Q: What does r2SCAN+rVV10 give for rutile TiO2 with 1 Mg_Ti and 1 V_O per 8-f.u. cell (lowest-energy configuration found, (001) film under 0% biaxial strain, space group Cm, ideal rutile axes with a ≤ b) (remark: this method missed its lab check; r2SCAN+rVV10 missed a lab check of how strain shifts anatase's soft mode; undoped rutile TiO2 comes out much too soft)?
A: The soft-mode frequency along the a axis is 90 1/cm, the soft-mode frequency along the b axis is 90 1/cm, the soft-mode wavenumber along c is 116 1/cm, the soft-mode fraction of the ionic dielectric constant along a is 0.12, the soft-mode fraction of the ionic dielectric tensor component ε_ion,bb is 0.12 and the soft-mode fraction of the ionic dielectric constant along c is 0.32.

Q: What does LDA give for rutile TiO2 with 2 Al for Ti and 1 O vacancy in 16 formula units (lowest arrangement found, (110) film at +1% biaxial strain, space group Cm, the ideal rutile cell's axes a ≤ b) (remark: the same calculation in r2SCAN+rVV10 missed its lab check; the rutile cell can't hold a distortion that may lower it; for one orientation of the dopants; the cell is polar, so this may be a frozen ferroelectric's response; r2SCAN+rVV10 missed a lab check of how strain shifts anatase's soft mode; undoped rutile TiO2 comes out much too soft)?
A: The soft-mode frequency along the a axis is 78 1/cm, the soft-mode frequency along the b axis is 78 1/cm, the soft-mode wavenumber along c is 77 1/cm, the soft-mode fraction of the ionic dielectric constant along a is 0.25, the soft-mode fraction of the ionic dielectric tensor component ε_ion,bb is 0.25 and the soft-mode fraction of the ionic dielectric constant along c is 0.44.

Q: What does PBEsol give for TiO2 in the rutile structure with Al on 1 of the Ti sites and F on 1 of the O sites in 8 formula units (lowest-energy configuration found, (001) film under -2% biaxial strain, space group Cm, ideal rutile axes with a ≤ b) (remark: the same calculation in r2SCAN+rVV10 missed its lab check; r2SCAN+rVV10 missed a lab check of how strain shifts anatase's soft mode; undoped rutile TiO2 comes out much too soft)?
A: The soft-mode frequency along the a axis is 64 1/cm, the soft-mode frequency along the b axis is 64 1/cm, the soft-mode wavenumber along c is 110 1/cm, the soft-mode fraction of the ionic dielectric constant along a is 0.15, the soft-mode fraction of the ionic dielectric tensor component ε_ion,bb is 0.15 and the soft-mode fraction of the ionic dielectric constant along c is 0.63.

Task: estimate the r2SCAN+rVV10 result for SrZrO3 (perovskite) ((001)-oriented film under +3% biaxial strain, Pnma phase, pseudocubic axes with a ≤ b) (remark: this method missed its lab check; r2SCAN+rVV10 missed a lab check of how strain shifts anatase's soft mode).
Answer: soft-mode frequency along the a axis 91 1/cm, soft-mode frequency along the b axis 91 1/cm, soft-mode wavenumber along c 119 1/cm, soft-mode fraction of the ionic dielectric constant along a 0.38, soft-mode fraction of the ionic dielectric tensor component ε_ion,bb 0.38 and soft-mode fraction of the ionic dielectric constant along c 0.38

Task: estimate the r2SCAN+rVV10 result for TiO2 (rutile) (P42/mnm film in (001) orientation, epitaxial strain η = -1%, ideal rutile axes labeled so that a ≤ b) (remark: this method missed its lab check; r2SCAN+rVV10 missed a lab check of how strain shifts anatase's soft mode; undoped rutile TiO2 comes out much too soft).
Answer: soft-mode frequency along the a axis 132 1/cm, soft-mode frequency along the b axis 132 1/cm, soft-mode wavenumber along c 124 1/cm, soft-mode fraction of the ionic dielectric constant along a 0.97, soft-mode fraction of the ionic dielectric tensor component ε_ion,bb 0.97 and soft-mode fraction of the ionic dielectric constant along c 1

Q: What does LDA give for NaCl-type MgO with 8 Be substituted for Mg per 16 formula units (SQS, no configurational averaging, zero stress, space group: P1, pseudocubic axes: a ≤ b ≤ c) (remark: the same calculation in r2SCAN+rVV10 missed its lab check; the rock-salt cell is probably only metastable)?
A: The soft-mode frequency along the a axis is 114 1/cm, the soft-mode frequency along the b axis is 114 1/cm, the soft-mode wavenumber along c is 120 1/cm, the soft-mode fraction of the ionic dielectric constant along a is 0.40, the soft-mode fraction of the ionic dielectric tensor component ε_ion,bb is 0.07 and the soft-mode fraction of the ionic dielectric constant along c is 0.11.

Q: What does PBEsol give for perovskite SrTiO3 with 1 La for Sr and 1 Ga for Ti in 8 formula units (one quasi-random cell, stress-free, space group P1, pseudocubic axes a ≤ b ≤ c) (remark: the same calculation in r2SCAN+rVV10 missed its lab check; functionals disagree on how polar it is; the cell is polar, so this may be a frozen ferroelectric's response; omits the quantum motion that keeps real SrTiO3 non-polar)?
A: The soft-mode frequency along the a axis is 63 1/cm, the soft-mode frequency along the b axis is 35 1/cm, the soft-mode wavenumber along c is 35 1/cm, the soft-mode fraction of the ionic dielectric constant along a is 0.31, the soft-mode fraction of the ionic dielectric tensor component ε_ion,bb is 0.22 and the soft-mode fraction of the ionic dielectric constant along c is 0.37.

Task: estimate the r2SCAN+rVV10 result for anatase TiO2 with 1 La for Ti and 1 interstitial Li in 8 formula units (lowest arrangement found, stress-free, space group P1, the ideal anatase cell's axes a ≤ b) (remark: this method missed its lab check; the cell is polar, so this may be a frozen ferroelectric's response).
Answer: soft-mode frequency along the a axis 249 1/cm, soft-mode frequency along the b axis 177 1/cm, soft-mode wavenumber along c 354 1/cm, soft-mode fraction of the ionic dielectric constant along a 0.24, soft-mode fraction of the ionic dielectric tensor component ε_ion,bb 0.14 and soft-mode fraction of the ionic dielectric constant along c 0.16

Q: What does PBEsol give for rutile TiO2 with 2 Al_Ti and 1 V_O per 8-f.u. cell (lowest arrangement found, (100) film at 0% biaxial strain, space group Cm, the ideal rutile cell's axes) (remark: the same calculation in r2SCAN+rVV10 missed its lab check; r2SCAN+rVV10 missed a lab check of how strain shifts anatase's soft mode; undoped rutile TiO2 comes out much too soft)?
A: The soft-mode frequency along the a axis is 264 1/cm, the soft-mode frequency along the b axis is 264 1/cm, the soft-mode wavenumber along c is 129 1/cm, the soft-mode fraction of the ionic dielectric constant along a is 0.16, the soft-mode fraction of the ionic dielectric tensor component ε_ion,bb is 0.17 and the soft-mode fraction of the ionic dielectric constant along c is 0.41.

Task: estimate the LDA result for a TiO2/HfO2 superlattice (anatase structure, (001) orientation) (1 and 1 cation planes in turn, stress-free, space group C2, the ideal anatase cell's axes a ≤ b) (remark: the same calculation in r2SCAN+rVV10 missed its lab check; the cell is polar, so this may be a frozen ferroelectric's response).
Answer: soft-mode frequency along the a axis 90 1/cm, soft-mode frequency along the b axis 90 1/cm, soft-mode wavenumber along c 90 1/cm, soft-mode fraction of the ionic dielectric constant along a 0.55, soft-mode fraction of the ionic dielectric tensor component ε_ion,bb 0.55 and soft-mode fraction of the ionic dielectric constant along c 0.38

Task: estimate the PBEsol result for perovskite SrTiO3 with 1 Sc for Ti and 1 Ta for Ti in 4 formula units (lowest arrangement found, stress-free, space group P1, pseudocubic axes a ≤ b ≤ c) (remark: the same calculation in r2SCAN+rVV10 missed its lab check; functionals disagree on how polar it is; the cell is polar, so this may be a frozen ferroelectric's response; omits the quantum motion that keeps real SrTiO3 non-polar).
Answer: soft-mode frequency along the a axis 113 1/cm, soft-mode frequency along the b axis 31 1/cm, soft-mode wavenumber along c 110 1/cm, soft-mode fraction of the ionic dielectric constant along a 0.11, soft-mode fraction of the ionic dielectric tensor component ε_ion,bb 0.15 and soft-mode fraction of the ionic dielectric constant along c 0.33

Q: What does r2SCAN+rVV10 give for the 8-formula-unit SrTiO3 perovskite supercell with 4 Ca substituted for Sr (one special quasirandom structure, (001) film biaxially strained by -1%, Pm phase, pseudocubic a ≤ b) (remark: this method missed its lab check; the perovskite cell's tilts and polarity may come from its cation order; for one orientation of the dopants; the cell is polar, so this may be a frozen ferroelectric's response; r2SCAN+rVV10 missed a lab check of how strain shifts anatase's soft mode; omits the quantum motion that keeps real SrTiO3 non-polar)?
A: The soft-mode frequency along the a axis is 96 1/cm, the soft-mode frequency along the b axis is 43 1/cm, the soft-mode wavenumber along c is 113 1/cm, the soft-mode fraction of the ionic dielectric constant along a is 0.35, the soft-mode fraction of the ionic dielectric tensor component ε_ion,bb is 0.24 and the soft-mode fraction of the ionic dielectric constant along c is 0.24.

Task: estimate the r2SCAN+rVV10 result for LaScO3 (perovskite) ((110)-oriented film under -2% biaxial strain, Pnma phase, pseudocubic axes with a ≤ b) (remark: this method missed its lab check; r2SCAN+rVV10 missed a lab check of how strain shifts anatase's soft mode).
Answer: soft-mode frequency along the a axis 176 1/cm, soft-mode frequency along the b axis 176 1/cm, soft-mode wavenumber along c 158 1/cm, soft-mode fraction of the ionic dielectric constant along a 0.28, soft-mode fraction of the ionic dielectric tensor component ε_ion,bb 0.28 and soft-mode fraction of the ionic dielectric constant along c 0.56

Q: What does r2SCAN+rVV10 give for the 4-formula-unit SrTiO3 perovskite supercell with 1 Zr substituted for Ti (film orientation: (110), biaxial strain: 0%, SG: P1, axes: pseudocubic, a ≤ b) (remark: this method missed its lab check; for one orientation of the dopants; the cell is polar, so this may be a frozen ferroelectric's response; r2SCAN+rVV10 missed a lab check of how strain shifts anatase's soft mode; omits the quantum motion that keeps real SrTiO3 non-polar)?
A: The soft-mode frequency along the a axis is 98 1/cm, the soft-mode frequency along the b axis is 100 1/cm, the soft-mode wavenumber along c is 159 1/cm, the soft-mode fraction of the ionic dielectric constant along a is 0.13, the soft-mode fraction of the ionic dielectric tensor component ε_ion,bb is 0.11 and the soft-mode fraction of the ionic dielectric constant along c is 0.13.

Q: What does r2SCAN+rVV10 give for anatase-type TiO2 containing 1 oxygen vacancy and 2 Ti-site Bi for every 16 formula units (lowest-energy arrangement identified, zero stress, space group P-1, ideal anatase cell setting with a ≤ b) (remark: this method missed its lab check; the anatase cell is partly reconstructed)?
A: The soft-mode frequency along the a axis is 254 1/cm, the soft-mode frequency along the b axis is 226 1/cm, the soft-mode wavenumber along c is 291 1/cm, the soft-mode fraction of the ionic dielectric constant along a is 0.14, the soft-mode fraction of the ionic dielectric tensor component ε_ion,bb is 0.18 and the soft-mode fraction of the ionic dielectric constant along c is 0.12.

Task: estimate the PBEsol result for Ruddlesden-Popper Sr2TiO4 with 2 Al for Ti and 1 O vacancy in 4 formula units (lowest arrangement found, stress-free, space group Cmmm, the ideal Ruddlesden-Popper cell's axes a ≤ b) (remark: the same calculation in r2SCAN+rVV10 missed its lab check).
Answer: soft-mode frequency along the a axis 132 1/cm, soft-mode frequency along the b axis 132 1/cm, soft-mode wavenumber along c 231 1/cm, soft-mode fraction of the ionic dielectric constant along a 0.68, soft-mode fraction of the ionic dielectric tensor component ε_ion,bb 0.64 and soft-mode fraction of the ionic dielectric constant along c 0.11

Task: estimate the PBEsol result for BaZrO3 (perovskite) ((111)-oriented film under +2% biaxial strain, space group R-3c, pseudocubic setting with a ≤ b ≤ c) (remark: the same calculation in r2SCAN+rVV10 missed its lab check; r2SCAN+rVV10 missed a lab check of how strain shifts anatase's soft mode).
Answer: soft-mode frequency along the a axis 89 1/cm, soft-mode frequency along the b axis 89 1/cm, soft-mode wavenumber along c 89 1/cm, soft-mode fraction of the ionic dielectric constant along a 0.33, soft-mode fraction of the ionic dielectric tensor component ε_ion,bb 0.33 and soft-mode fraction of the ionic dielectric constant along c 0.43

Q: What does r2SCAN+rVV10 give for LaLuO3 (perovskite) (epitaxial (001) film, -2% in-plane biaxial strain, P21/m symmetry, axes apc ≤ bpc) (remark: this method missed its lab check; r2SCAN+rVV10 missed a lab check of how strain shifts anatase's soft mode)?
A: The soft-mode frequency along the a axis is 137 1/cm, the soft-mode frequency along the b axis is 78 1/cm, the soft-mode wavenumber along c is 77 1/cm, the soft-mode fraction of the ionic dielectric constant along a is 0.18, the soft-mode fraction of the ionic dielectric tensor component ε_ion,bb is 0.12 and the soft-mode fraction of the ionic dielectric constant along c is 0.15.

Task: estimate the PBEsol result for TiO2 (rutile) ((101) film strained 50% of the way to the lattice of WO2, space group P1, the ideal rutile cell's axes) (remark: the same calculation in r2SCAN+rVV10 missed its lab check; r2SCAN+rVV10 missed a lab check of how strain shifts anatase's soft mode; undoped rutile TiO2 comes out much too soft).
Answer: soft-mode frequency along the a axis 95 1/cm, soft-mode frequency along the b axis 85 1/cm, soft-mode wavenumber along c 95 1/cm, soft-mode fraction of the ionic dielectric constant along a 0.43, soft-mode fraction of the ionic dielectric tensor component ε_ion,bb 0.11 and soft-mode fraction of the ionic dielectric constant along c 0.68

Q: What does r2SCAN+rVV10 give for rock-salt CaO (stress-free, space group Fm-3m, pseudocubic axes a ≤ b ≤ c) (remark: this method missed its lab check)?
A: The soft-mode frequency along the a axis is 291 1/cm, the soft-mode frequency along the b axis is 291 1/cm, the soft-mode wavenumber along c is 291 1/cm, the soft-mode fraction of the ionic dielectric constant along a is 1, the soft-mode fraction of the ionic dielectric tensor component ε_ion,bb is 1 and the soft-mode fraction of the ionic dielectric constant along c is 1.

Task: estimate the r2SCAN+rVV10 result for perovskite SrTiO3:Y,Al (2 Y_Sr + 2 Al_Ti per 8 f.u.) (SQS, no configurational averaging, zero stress, space group: P1, pseudocubic axes: a ≤ b ≤ c) (remark: this method missed its lab check; the cell is polar, so this may be a frozen ferroelectric's response; omits the quantum motion that keeps real SrTiO3 non-polar).
Answer: soft-mode frequency along the a axis 115 1/cm, soft-mode frequency along the b axis 67 1/cm, soft-mode wavenumber along c 76 1/cm, soft-mode fraction of the ionic dielectric constant along a 0.19, soft-mode fraction of the ionic dielectric tensor component ε_ion,bb 0.20 and soft-mode fraction of the ionic dielectric constant along c 0.14

Task: estimate the r2SCAN+rVV10 result for perovskite SrTiO3 with 3 Ba for Sr in 4 formula units (lowest arrangement found, (001) film clamped to the lattice of SrVO3, space group P4mm, pseudocubic axes a ≤ b) (remark: this method missed its lab check; functionals give different forms of the perovskite cell; for one orientation of the dopants; the cell is polar, so this may be a frozen ferroelectric's response; r2SCAN+rVV10 missed a lab check of how strain shifts anatase's soft mode; omits the quantum motion that keeps real SrTiO3 non-polar).
Answer: soft-mode frequency along the a axis 187 1/cm, soft-mode frequency along the b axis 187 1/cm, soft-mode wavenumber along c 170 1/cm, soft-mode fraction of the ionic dielectric constant along a 0.11, soft-mode fraction of the ionic dielectric tensor component ε_ion,bb 0.11 and soft-mode fraction of the ionic dielectric constant along c 0.53

Task: estimate the LDA result for NaCl-type MgO with 1 Be substituted for Mg per 16 formula units ((111) film at -2% biaxial strain, space group Cm, pseudocubic axes a ≤ b ≤ c) (remark: the same calculation in r2SCAN+rVV10 missed its lab check; r2SCAN+rVV10 missed a lab check of how strain shifts anatase's soft mode).
Answer: soft-mode frequency along the a axis 475 1/cm, soft-mode frequency along the b axis 475 1/cm, soft-mode wavenumber along c 390 1/cm, soft-mode fraction of the ionic dielectric constant along a 0.18, soft-mode fraction of the ionic dielectric tensor component ε_ion,bb 0.18 and soft-mode fraction of the ionic dielectric constant along c 0.15

Task: estimate the PBEsol result for SrTiO3 in the perovskite structure with 1 H_i and 1 Ti-site In per 4 f.u. (most stable configuration found, fully relaxed, P1 symmetry, pseudocubic a ≤ b ≤ c) (remark: the same calculation in r2SCAN+rVV10 missed its lab check; the cell is polar, so this may be a frozen ferroelectric's response; omits the quantum motion that keeps real SrTiO3 non-polar).
Answer: soft-mode frequency along the a axis 95 1/cm, soft-mode frequency along the b axis 49 1/cm, soft-mode wavenumber along c 185 1/cm, soft-mode fraction of the ionic dielectric constant along a 0.22, soft-mode fraction of the ionic dielectric tensor component ε_ion,bb 0.45 and soft-mode fraction of the ionic dielectric constant along c 0.17